Calculated properties

Task: estimate the r2SCAN result for Cd2TaN3 (C2/m) (+2.4% uniaxial strain along [100]).
Answer: volume 13 Å³/atom

Task: estimate the HSE06+D3 result for BrH3Pb (Cmc21, No. 36) (7.5 GPa).
Answer: volume 15 Å³/atom